First-principles data

Sc2FeAlC [P4/mmm]
functional: MACE-MPA-0 (machine-learned potential)
volume: 15.0 Å³/atom

RhCu7 [Fm-3m]
functional: r2SCAN meta-GGA
volume: 11.8 Å³/atom

BeCdZnSe3 [Imm2]
functional: r2SCAN meta-GGA
volume: 22.6 Å³/atom

CsNa2As [Fm-3m]
functional: PBEsol+D3
volume: 27.7 Å³/atom

CSe2 [P42/mnm]
functional: HSE06+D3
volume: 35.5 Å³/atom

Au2Al2SeS3 [C2]
functional: HSE06 hybrid DFT
volume: 21.6 Å³/atom

ScO2 [Fm-3m]
functional: DFT (PBEsol)
volume: 10.6 Å³/atom

LaPtAsO [P4/nmm]
functional: DFT (PBEsol)
volume: 18.1 Å³/atom